Simulation summary

compound	symmetry	system	functional	remark	total Fermi surface area, summed over both spins [Å⁻²]	v_F (Fermi-surface average) [×10⁵ m/s]	N(E_F) [states/(eV atom)]
Cu3Al	Pmmn	with the a axis shorter than b	RPBE	not checked against measurements	39.4	10.0	0.343
PbTi₂C	P6₃/mmc	-	r²SCAN + spin-orbit coupling	not checked against measurements	22.7	4.91	0.523
CsCl-type LiAg	Pm-3m	-	DFT (PBEsol)	not checked against measurements	32.8	11.3	0.299
Re₂C	P6₃/mmc	-	LAK	not checked against measurements	27.4	8.76	0.224
Heusler InNi₂Mg	-	-	r²SCAN + spin-orbit coupling	not checked against measurements	40.0	6.64	0.561
In₂IrLi	Fm-3m	-	TASK	not checked against measurements	31.3	10.6	0.326
delta-SnAu	-	-	DFT (r2SCAN)	not checked against measurements	27.6	12.6	0.325
InAu₃	Pmmn	with lattice parameters ordered a < b	hybrid DFT (HSE06)	not checked against measurements	32.5	14.9	0.259
SnAgLi₂	F-43m	-	LAK	not checked against measurements	25.1	11.1	0.252
Al₃Ru₂	I4/mmm	-	DFT (r2SCAN)	not checked against measurements	18.0	6.71	0.233
SnCu₃	P6₃/mmc	-	RPBE	not checked against measurements	29.0	10.1	0.274
SnNi₃	Pmmn	with lattice parameters ordered a < b	hybrid DFT (HSE06)	not checked against measurements; this method has a lower state, which isn't used	30.7	6.45	0.384
Rh	Fm-3m	-	RPBE	not checked against measurements	92.3	6.35	1.38
RhTi₂	I4/mmm	-	TASK	not checked against measurements	20.5	5.21	0.375
L12 ScAl₃	-	-	r²SCAN (VASP)	not checked against measurements	23.3	9.40	0.295
CrB-type YSi	Cmcm	-	LAK	not checked against measurements	17.1	5.40	0.453
Ni₂YSi₂	I4/mmm	-	RPBE	not checked against measurements	29.3	5.00	0.700
AlZr₂	I4/mcm	-	DFT (PBEsol)	not checked against measurements	25.3	3.39	1.05
L21 ZnNi₂Ge	-	-	r²SCAN + spin-orbit coupling	not checked against measurements	42.5	7.07	0.440
L1₂-ordered AgPt₃	-	-	hybrid DFT (HSE06)	not checked against measurements	42.2	7.57	0.688
C15 Cr₂Ti	-	-	r²SCAN + spin-orbit coupling	not checked against measurements	23.2	4.73	0.458
Ni2B	I4/mcm	-	TASK	not checked against measurements	39.7	4.35	0.533
Al₂Pt₃Sr	P6/mmm	-	DFT (r2SCAN)	not checked against measurements; the lattice has imaginary phonons at 295 K in one or more functionals	19.8	10.4	0.245
Pd₂Nb	Immm	-	LAK	not checked against measurements	35.6	6.34	0.568
hcp Ru	-	-	LAK	not checked against measurements	66.6	7.62	0.770
FeSi-type AlPt	-	-	hybrid DFT (HSE06)	not checked against measurements	7.86	7.01	0.120
IrNb	Pmma	-	DFT (r2SCAN)	not checked against measurements; the lattice has imaginary phonons at 295 K in one or more functionals	36.7	5.40	0.749
Pd₅Ca	P6/mmm	-	TASK	not checked against measurements	31.1	5.13	0.826
Ta	Im-3m	-	DFT (PBEsol)	not checked against measurements	74.2	6.97	1.27
AlPdLi₂	F-43m	-	RPBE	not checked against measurements	35.9	9.07	0.382
Mo3B2	P4/mbm	-	r²SCAN + spin-orbit coupling	not checked against measurements	33.9	6.00	0.452
Ti2SnC MAX phase	P63/mmc	-	RPBE	not checked against measurements	22.6	5.23	0.461